Computed values

HSE06 hybrid DFT gives CoMnSe2 (Pc) a computed band gap of 2.15 eV.
r²SCAN0 predicts that Rb3YCl6 (R-3) has a computed band gap of 7.59 eV.
r²SCAN+U predicts that LiAlV4O6 (P-31m) has a formation energy of -2.33 eV/atom.
r²SCAN+U gives Ra3BaCo4O12 (Imm2) a cell volume per atom of 13.8 A^3/atom.
HSE06 hybrid DFT predicts that Gd4C2H2Se (R-3m) has a cell volume per atom of 17.5 A^3/atom.
r2SCAN meta-GGA gives Li3NiGa2 (P-3m1) a cell volume per atom of 13.3 A^3/atom.
r2SCAN meta-GGA predicts that Ba3GeTc2O9 (P4/mmm) has a mass density of 7.15 g cm⁻³, a formation energy with respect to competing phases of 70 meV/atom, a cohesive energy per atom of 5.58 eV/atom and an electronic density of states at the Fermi level N(E_F) of 0.04 per eV per atom.
r²SCAN+U gives NiTiF6 (R-3) a volumetric swelling on lithium uptake of 2.5 %, an average lithium insertion voltage of 2.63 V, a mean binding energy of lithium atoms occupying interstitial voids of 2.63 eV/atom, an inserted Li per f.u. of 1 and an energy above the convex hull of competing phases when fully loaded with lithium of 53 meV/atom.
r²SCANh gives SrHgSbH (P3m1) a formation energy of -0.59 eV/atom.
GW (G₀W₀@r²SCAN) predicts that Bi2PtO2Br4 (C2/m) (start: r²SCAN) has a computed band gap of 2.50 eV.
r2SCAN meta-GGA gives Dy2CuO4 (Cmce) (remark: 4f moments left out) a largest atom-resolved magnetic moment of 0.49 Bohr magnetons, a J_s of 0.00 T and a FM stabilisation energy against the most favourable competing order of -99 meV per magnetic atom.
r2SCAN meta-GGA predicts that CoPtO4 (Fdd2) has a cell volume per atom of 9.7 A^3/atom.
r²SCAN+rVV10 predicts that NaZnSiO3(OH) (P2_12_12_1) has a net magnetic moment μ of 0.00 μB/atom.
r²SCAN+rVV10 gives Cs3KZnSe3 (P31c) a formation energy of -1.24 eV/atom.
r²SCAN+D4 predicts that As2O3 (Cc) has a net magnetic moment μ of 0.00 μB/atom.
r²SCAN+rVV10 predicts that Pb5Hg2Br10 (Amm2) has a mass density of 7.13 g cm⁻³, a formation energy with respect to competing phases of 44 meV/atom and a cohesive energy per atom of 2.76 eV/atom.